Calculated properties

Crystal & Case & Functional & Remark & Result \\
\hline
anatase TiO2(001) hydroxylated to 4.7 terminal OH groups/nm² & C atom (in C6H16N, which has no bond to the surface; bonded to 2 H, N and C; one of 3 alike) of reacted NEt3 (turned into C6H16N (with H from the slab, with no bond to the surface)), 0.78 nm⁻² coverage & r²SCAN+rVV10 & the real surface's full reconstruction is left out; other products may be lower & bonded C–H distance 1.09 Å; bonded C–N distance 1.50 Å; internuclear distance of the carbon-carbon bond 1.51 Å; z − z(top heavy atom of the adsorbate-free surface) 2.6 Å \\
hydroxylated α-cristobalite SiO2(101) (single silanols, 4.9 OH/nm²) & C atom (in C4H11HfO2; bonded to 2 H, O and C; one of 2 alike) of the adsorbed product of the step O-Hf(OEt)3* → O-HfH(OEt)2* + MeCH=O (earlier: Hf(OEt)4 monomer binds at O-H and loses OEt as EtOH), 0.61 nm⁻² coverage & r²SCAN+rVV10 & the product may have lower forms & bonded C–H distance 1.10 Å; bonded C–O distance 1.40 Å; internuclear distance of the carbon-carbon bond 1.52 Å; z − z(top heavy atom of the adsorbate-free surface) 3.5 Å \\
(0001)-oriented wurtzite-phase ZnO, surface-hydroxylated to 5.6 bridging OH groups/nm² & C atom (in C5H14NOSn; bonded to H, 2 C and Sn) of the adsorbed product of the step O-Sn(iPr)(NMe2)2* + H2O → O-Sn(iPr)(NMe2)(OH)* + HNMe2 (earlier: Sn(iPr)(NMe2)3 binds at O-H and loses NMe2 as HNMe2), 0.92 nm⁻² coverage & r²SCAN+rVV10 & the slab has an unscreened polarization field; the product may have lower forms & bonded C–H distance 1.09 Å; shortest C-C bond distance 1.52 Å; max. C-C bond distance 1.53 Å; bonded C–Sn distance 2.16 Å; z − z(top heavy atom of the adsorbate-free surface) 3.4 Å \\
hydroxylated α-Al2O3(0001), with 15.3 bridging OH per nm² & C atom (in C12H29N3Ta; bonded to 3 H and C; one of 7 alike) of the adsorbed product of the step O-H* + Ta(NtBu)(NEt2)3 → O-Ta(NtBu)(NEt2)2* + HNEt2, coverage 0.73 per nm² & r²SCAN+rVV10 & the product may have lower forms & bonded C–H distance 1.09 Å; internuclear distance of the carbon-carbon bond 1.52 Å; z − z(top heavy atom of the adsorbate-free surface) 4.4 Å \\